| Compound | Space group | Case | Theory | Remark | E_form [eV] |
|---|---|---|---|---|---|
| Li2InAlSe4 | I-42m | neutral In-on-Al antisite, 40-atom cell, from the pure elements | PBEsol | - | 0.89 |
| Au1 Nb6 Ru1 | Pm3̄ | neutral Au antisite on the Ru site, 32-atom host supercell, chemical potentials taken from the elemental phases | HSE06 | doubtful: it includes the strain energy of another functional's geometry | 0.82 |